* amorphous tin germanium indium oxide (Ge/(Sn+Ge+In) = 0.3, In/(Sn+Ge+In) = 0.18): r2SCAN+rVV10 (remark: a learned potential made the glass) mass per unit volume 6.117 g/cm^3, E-modulus 115 GPa, average number of nearest neighbors per cation 5.53, average bond length 2.017 angstrom, formation energy relative to the pure elements -1.74 eV per atom